Formula  Case  Theory  Remark  Quadrupole coupling C_Q of ¹⁷O [MHz]
InGaZnO4 quenched into the amorphous state at 270 K ps⁻¹  O atom (bonded to 2 Ga and 1 Zn; to 2 Ga and 2 Zn without the defect; 3.55 Å from the defect) at an O vacancy (charge 0; the missing O was bonded to 1 In, 1 Ga and 1 Zn; nearest metals Zn at 1.3 Å, Ga at 2.0 Å, In at 2.4 Å, Ga at 3.2 Å and Ga at 3.5 Å)  LAK on r2SCAN geometries  such values missed their lab check; a learned potential made the glass; the sign means little, as η is near 1  -3.08